DFT results

CaMgCu (I4mm) was studied in r²SCAN, where its ρ0λ along c equals 14.12 10⁻¹⁶ Ω m². Within LAK, As3GaN4 (P3m1) (remark: doubtful: it includes the strain energy of another functional's geometry) is found to have an enthalpy of formation of 0.74 eV per atom.